Simulation summary

Q: What does rev-vdW-DF2 give for AlCpI adsorbed on Al-terminated Al3Ta(110)?
A: The smallest bond length between Al of the adsorbate and Ta of the surface is 2.62 Å, the d_min(Al_ads-Al_surf) is 2.89 Å, the smallest bond length between I of the adsorbate and Al of the surface is 2.85 Å, the maximum Al–C bond distance in the adsorbate is 2.47 Å, the maximum C–C bond distance in the adsorbate is 1.45 Å and the aluminum–iodine bond length in the adsorbate is 2.77 Å.